DFT results

| Compound | System | Theory | Remark | Fluorine binding energy with respect to interstitial F 4.1 Å into amorphous HfO2 (positive = bound), Fermi level at the valence-band maximum of amorphous InGaZn4O7 [eV] |
|---|---|---|---|---|
| near-interfacial V_O defect with one F atom added, a-HfO2 on a-InGaZn4O7 | 1.0 Å into the amorphous HfO2 from interface 1 | r2SCAN | one site in one model; the defect moves or rebonds away from this site; a lower structure may be missing; not checked against measurements | 0.35 |